HSE06 with spin-orbit coupling where it matters, at 300 K run on ScInS2 (space group P63/mmc) finished: density-of-states mass of the holes in HSE06 = 0.39 mₑ
HSE06 with spin-orbit coupling where it matters, at 300 K run on MgBeTe2 (space group I-42d) finished: density-of-states mass of the holes in HSE06 = 0.68 mₑ
HSE06 with spin-orbit coupling where it matters, at 300 K run on CdAs2 (space group I4122) finished: density-of-states mass of the holes in HSE06 = 0.65 mₑ
HSE06 with spin-orbit coupling where it matters, at 300 K run on CuIn3Sb2Te2 (space group P-4m2) finished: density-of-states mass of the holes in HSE06 = 0.37 mₑ
HSE06 with spin-orbit coupling where it matters, at 300 K run on CuCdAlS3 (space group C2221), carriers: holes finished: density-of-states mass of the holes in HSE06 = 4.34 mₑ
HSE06 with spin-orbit coupling where it matters, at 300 K run on Cu2CdGeTe2S2 (space group C2) finished: density-of-states mass of the holes in HSE06 = 0.47 mₑ
HSE06 with spin-orbit coupling where it matters, at 300 K run on Cu3TaTe4 (space group P-43m) finished: density-of-states mass of the holes in HSE06 = 0.70 mₑ
HSE06 with spin-orbit coupling where it matters, at 300 K run on LaGeS3 (space group P21/c) finished: density-of-states mass of the holes in HSE06 = 1.12 mₑ
HSE06 with spin-orbit coupling where it matters, at 300 K run on Ag2Al2Te3Se (space group C2) finished: density-of-states mass of the holes in HSE06 = 0.50 mₑ
HSE06 with spin-orbit coupling where it matters, at 300 K run on Ag2InGaTe2Se2 (space group C2) finished: density-of-states mass of the holes in HSE06 = 0.50 mₑ
HSE06 with spin-orbit coupling where it matters, at 300 K run on ZnGaAsS (space group R3m) finished: density-of-states mass of the holes in HSE06 = 0.39 mₑ
HSE06 with spin-orbit coupling where it matters, at 300 K run on PrLuSe3 (space group Cmcm) (remark: without spin-orbit coupling) finished: density-of-states mass of the holes in HSE06 = 0.65 mₑ
HSE06 with spin-orbit coupling where it matters, at 300 K run on Ca2P2Se6 (space group P21/c) finished: density-of-states mass of the holes in HSE06 = 3.30 mₑ
HSE06 with spin-orbit coupling where it matters, at 300 K run on CaCd2P2 (space group P-3m1) finished: density-of-states mass of the holes in HSE06 = 0.68 mₑ
HSE06 with spin-orbit coupling where it matters, at 300 K run on MgHgCd2Se4 (space group I-42m) finished: density-of-states mass of the holes in HSE06 = 1.11 mₑ
HSE06 with spin-orbit coupling where it matters, at 300 K run on Pb4SnTe5 (space group R-3m) finished: density-of-states mass of the holes in HSE06 = 0.13 mₑ